When Lu4S2TeSeH4 (space group C2/m) is calculated with optB88-vdW (remark: doubtful: it includes the strain energy of another functional's geometry), the formation energy from the elements is -1.44 eV atom⁻¹.
When Ti2HfGeO8 (space group P2/m) is calculated with r²SCAN, the formation energy from the elements is -3.09 eV atom⁻¹.
We ran GGA-PBEsol on Au2Ni3Y (space group P6/mmm) (remark: without LO-TO splitting) and found that its ω_max(Γ) is 269 cm⁻¹.
When CuAl2-type NiZr2 (+2.25% [110] uniaxial strain) is calculated with HSE, the lowest Γ-point phonon frequency excluding acoustic modes (imaginary reported as negative) is 123.5 cm⁻¹.
We ran GGA-PBEsol on PdSrO3 (space group C2/m) (-1% isotropic strain within the (010) plane) (remark: without LO-TO splitting) and found that its ω_max(Γ) is 617 cm⁻¹.
We ran r²SCAN on AcSeBr (space group P4/nmm) and found that its max. Γ phonon freq. (computed cell) is 179.0 cm⁻¹.
When MoBaO4 (space group P2_1/m) is calculated with GGA-PBEsol, the static k value is 10.5. Measurements on MoBaO4 (I41/a) find a static permittivity of 9.3 (ceramic, microwave frequency).
When Ti2Ga (space group P63/mmc) is calculated with PET-OMAD-S (machine-learned potential), the second-order elastic constant C44 is 62.97 GPa, the Poisson's ratio (Hill) is 0.297, the longitudinal sound velocity v_l (polycrystalline) is 5.857 km s⁻¹, the aggregate shear-wave velocity V_S is 3.148 km s⁻¹ and the elastic-constant Debye temperature T_D is 419.3 K.